[r2SCAN] α′-Ag3In(311) surface, 5.0 Å thick layer: E_vac − EF = 4.3 eV
[HSE06] YHfNi [P4/nmm], neutral native Y interstitial, 24-atom supercell: density of states within about 0.4 eV of the Fermi energy = 0.541 states/eV per atom
[r2SCAN+SOC] TaPt(110) surface [P4/mmm], 5.9 Å thick layer: E_vac − EF = 4.5 eV
[HSE06] Cu2HgSiSSe3 [Cm]: formation energy = -0.4 eV atom⁻¹
[r2SCAN] ordered Mg0.25Cd0.5Hg0.25Te [I-4], As substituting for Te, 1 of 16 replaced: lattice parameter along the a axis = 6.524 Å, c lattice constant = 12.95 Å, average distance from the dopant site to its 4 nearest neighbors = 2.592 Å, atomic volume change ΔΩ/Ω0 = -1.473 %
[PBEsol] Hf6TiN7 [R-3m]: formation energy = -1.9 eV atom⁻¹
[HSE06] CsAuTeSe2(001) surface [C2/c], 10.9 Å thick layer: EA = 3.1 eV
[r2SCAN] RbRuCl6 [R-3m]: lattice parameter along the a axis = 9.544 Å, c lattice constant = 8.467 Å
[LDA] Fe9AlGa2 [P-3m1]: density of states within about 0.4 eV of the Fermi energy = 0.837 states/eV per atom, spin polarisation near the Fermi level = -19.54 %, maximum spin magnetic moment on a single atom = 2.268 Bohr magnetons
[PET-OMat-S (machine-learned potential)] Hf3Sn2S3Se7 [P3m1], As substituting for S (site 2 of 3), 1 in 9 (remark: doubtful: it includes the strain energy of another functional's geometry): substitution energy = 2.6 eV
[mBEEF] Mn2Rh3Ge [P-3m1], neutral antisite Rh on the Ge sublattice, pure-element reservoirs, 36-atom supercell (remark: doubtful: it includes the strain energy of another functional's geometry): formation energy E_f = 2.8 eV
[vdW-DF2] Ta3B4 [Immm]: calculated band gap Eg = 0.0 eV